* CaZnIn₅ [P4/mmm]: r2SCAN meta-GGA plasma energy ħω_p 7.02 eV, rms band velocity at the Fermi level 11.1 ×10⁵ m/s, electrical resistivity times electron MFP 11.7 ×10⁻¹⁶ Ω m², minimum unscreened plasma frequency 6.54 eV, maximum plasma frequency 7.25 eV, best-axis ρλ 11.2 ×10⁻¹⁶ Ω m²